hexagonal CaCuO<sub>2</sub> [P6<sub>1</sub>22]
functional: r2SCAN+U
crystallographic density D<sub>x</sub>: 4.20 g cm⁻³
signed distance to the hull of all other phases (positive above): 181 meV atom⁻¹

monoclinic NiSn<sub>2</sub>O<sub>5</sub> [P2<sub>1</sub>/m]
functional: r2SCAN+U+rVV10
E<sub>form</sub>: -1.69 eV per atom